Computed values

formula; space group; system; functional; result
Bi2Sb2STe5; R3m, No. 160; [11-20] axis strained uniaxially by +2%; HSE06+D3; "lattice constant c 60.54 Å; mass per unit volume 6.894 g/cc; mean distance to the closest neighbouring atom 2.974 Å; min. Bi–1NN distance 2.739 Å; longest Bi bond length in the first coordination shell 3.212 Å; ⟨ε⊥⟩ -0.671 %"
Fe3Ni2; P4/mmm; +1.6% uniaxial strain along [100]; r²SCAN; "lattice constant c 17.87 Å; mass per unit volume 8.296 g/cc; mean distance to the closest neighbouring atom 2.502 Å; min. Fe–1NN distance 2.496 Å; longest Fe bond length in the first coordination shell 2.620 Å; ⟨ε⊥⟩ -0.457 %"